Computed values

When CaAuSi (space group Pmma) is calculated with DFT (PBEsol), the S-wave velocity of the polycrystalline material is 1.931 km/s and the θD from the mean sound velocity is 232.1 K.

We ran DFT (PBEsol) on ordered Mg0.5Zn1.5Ni (space group P6/mmm) (on the lattice of MgPd2Zn3) and found that its calculated energy band gap is 0.00 eV.

When V2S3 (space group R-3c) is calculated with DFT (PBEsol) (remark: without LO-TO splitting), the highest optical phonon frequency at Γ is 442 1/cm.

We ran r2SCAN meta-GGA on Ta2CrCu (space group Fm-3m) and found that its formation energy from the elements is 0.16 eV per atom.

When ordered Ga0.5Al0.5P (space group Cm) (on the lattice of GaAlAs2) is calculated with DFT (PBEsol) (remark: doubtful), the mean clamped-ion dielectric constant is 9.998 and the directionally averaged long-wavelength refractive index is 3.162.

We ran r2SCAN meta-GGA on In2B2P3As (space group R3m) and found that its cell volume per atom is 18.8 Å^3/atom.

When ZrMoCN (space group P-6) is calculated with r2SCAN meta-GGA, the electronic density of states near the Fermi level (within about 0.4 eV) is 0.439 states/eV per atom.

We ran r2SCAN meta-GGA on Ta8Hg (space group I4/mmm) (remark: without LO-TO splitting) and found that its highest optical phonon frequency at Γ is 184 1/cm.